Calculated properties

KFeMo2O8 (P-3, #147), neutral iron on the molybdenum site (FeMo), 36-atom cell / r²SCAN+rVV10 / cell spin magnetic moment 17 Bohr magnetons / maximum local spin moment 4.008 Bohr magnetons
8H-ZnS, iodine-for-sulfur substitution (IS) (site 4 of 4), 12.5% I / PBEsol+D3(BJ) (remark: doubtful: the moment doesn't fit the electron count, so bands are partly filled on this k-mesh) / cell spin magnetic moment 0.620 Bohr magnetons / maximum local spin moment 0.235 Bohr magnetons
YSc2N3 (Cmcm, #63), silicon-for-nitrogen substitution (SiN) (next to 2 Sc and 3 Y), 1 in 18 / r2SCAN / cell spin magnetic moment 1 Bohr magnetons / maximum local spin moment 0.346 Bohr magnetons
NaAuO2 (Cmcm), Ni substituting for Au, 1 in 8 / PBEsol / cell spin magnetic moment 1 Bohr magnetons / maximum local spin moment 0.536 Bohr magnetons
GaAlBN3 (P21), Zn substituting for B, 1 in 6 / PBEsol (remark: doubtful: the moment doesn't fit the electron count, so bands are partly filled on this k-mesh) / cell spin magnetic moment 0.855 Bohr magnetons / maximum local spin moment 0.127 Bohr magnetons
GaAlS3 (R32, #155), phosphorus-for-sulfur substitution (PS) (site 1 of 2), 1 in 24 / PBEsol / cell spin magnetic moment 1 Bohr magnetons / maximum local spin moment 0.303 Bohr magnetons
Sr2VN3 (C2/c, #15), tin-for-vanadium substitution (Sn_{V}), 1 in 4 / r2SCAN / cell spin magnetic moment 1 Bohr magnetons / maximum local spin moment 0.257 Bohr magnetons
Ga2Al3BAs6 (Cm, #8), neutral interstitial aluminum (Al_{i}), 72-atom cell / r²SCAN+D3(BJ) / cell spin magnetic moment 1 Bohr magnetons / maximum local spin moment 0.089 Bohr magnetons
Hf2ZrTiO8 (P-42m, #111), neutral interstitial fluorine (F_{i}), 24-atom cell / MS0 / cell spin magnetic moment 1 Bohr magnetons / maximum local spin moment 0.107 Bohr magnetons
K5PdO2Br (P4/mmm, #123), neutral interstitial potassium (K_{i}), 36-atom cell / BEEF-vdW / cell spin magnetic moment 1.001 Bohr magnetons / maximum local spin moment 0.020 Bohr magnetons
YAlGeO5 (Pbam, #55), nitrogen-for-oxygen substitution (NO) (next to 2 Ge), 1 in 20 / r2SCAN / cell spin magnetic moment 1 Bohr magnetons / maximum local spin moment 0.638 Bohr magnetons
Cd5ZnS3Se3 (R3, #146), arsenic-for-selenium substitution (AsSe) (site 3 of 3), 1 in 12 / r²SCAN+D3(BJ)-ATM / cell spin magnetic moment 0.999 Bohr magnetons / maximum local spin moment 0.278 Bohr magnetons
SrZnC2N4 (P21/m), Se substituting for N (site 2 of 3), 1 in 16 / PBEsol / cell spin magnetic moment 1 Bohr magnetons / maximum local spin moment 0.175 Bohr magnetons
Mn3GaN (R-3m, #166), carbon-for-nitrogen substitution (CN), 1 in 7 / PBEsol / cell spin magnetic moment 20.8 Bohr magnetons / maximum local spin moment 0.967 Bohr magnetons
H2MnP2O7 (C2/c, #15), arsenic-for-phosphorus substitution (AsP), 1 in 8 / r2SCAN / cell spin magnetic moment 20 Bohr magnetons / maximum local spin moment 4.375 Bohr magnetons
LiSr3TaO6 (R-3c, #167), neutral lithium on the tantalum site (LiTa), 44-atom cell / r²SCAN+rVV10 / cell spin magnetic moment 4 Bohr magnetons / maximum local spin moment 0.600 Bohr magnetons
Na2ScTlCl6 (R3, #146), neutral interstitial chlorine (Cl_{i}), 40-atom cell / WC / cell spin magnetic moment 0.999 Bohr magnetons / maximum local spin moment 0.209 Bohr magnetons
Cs2TeO2F4 (C2/m), Cl substituting for O, 1 in 8 / r2SCAN / cell spin magnetic moment 1 Bohr magnetons / maximum local spin moment 0.254 Bohr magnetons
InN, manganese-for-indium substitution (MnIn), 6.25% Mn / PBEsol / cell spin magnetic moment 3.926 Bohr magnetons / maximum local spin moment 2.963 Bohr magnetons
2H-InAs, selenium-for-indium substitution (SeIn), 1 in 18 / r²SCAN+rVV10 (remark: doubtful: the moment doesn't fit the electron count, so bands are partly filled on this k-mesh) / cell spin magnetic moment 0.750 Bohr magnetons / maximum local spin moment 0.201 Bohr magnetons
Bi2S2Se, neutral bismuth on the sulfur site (BiS) in a sheet, 35-atom cell / r2SCAN / cell spin magnetic moment 1 Bohr magnetons / maximum local spin moment 0.301 Bohr magnetons
stannite Cu2CdSiTe4 (I-42m), Co substituting for Cd, 1 in 4 / PBEsol (remark: doubtful: the moment doesn't fit the electron count, so bands are partly filled on this k-mesh) / cell spin magnetic moment 2.778 Bohr magnetons / maximum local spin moment 1.854 Bohr magnetons
α-V2O5 (Pmmn, #59), magnesium-for-vanadium substitution (Mg_{V}), 1 in 8 / r2SCAN (remark: doubtful: the cell's symmetry or starting geometry may have kept it from a lower structure) / cell spin magnetic moment 3 Bohr magnetons / maximum local spin moment 1.767 Bohr magnetons
CaGa2As2O7 (R32, #155), nitrogen-for-oxygen substitution (NO) (2-fold site), 1 in 21 / WC / cell spin magnetic moment 1 Bohr magnetons / maximum local spin moment 0.307 Bohr magnetons